TlCuScBr6 in C2, No. 5 | r2SCAN+rVV10 | E(VB) − E(VB−1) in the spin channel of the valence-band maximum: 0.08 eV
MnSn3S6 in P2_1/m, No. 11 | DFT (r2SCAN) | E(VB) − E(VB−1) in the spin channel of the valence-band maximum: 0.05 eV
K3LiNp2S6 in C2/m, No. 12 | r2SCAN+rVV10 | E(VB) − E(VB−1) in the spin channel of the valence-band maximum: 0.00 eV
SbP4O12 in P2_1, No. 4 | DFT (r2SCAN) | E(VB) − E(VB−1) in the spin channel of the valence-band maximum: 1.25 eV
MoO(PO4) in P-1, No. 2 | r2SCAN+U | E(VB) − E(VB−1) in the spin channel of the valence-band maximum: 0.07 eV
NiH2F6 in C2/c | r2SCAN+U | E(VB) − E(VB−1) in the spin channel of the valence-band maximum: 0.01 eV
CsNaTcBr6 in P-31c, No. 163 | r2SCAN+rVV10 | E(VB) − E(VB−1) in the spin channel of the valence-band maximum: 0.00 eV
Rb3FeSe4 in C2 | r2SCAN+rVV10 | E(VB) − E(VB−1) in the spin channel of the valence-band maximum: 0.26 eV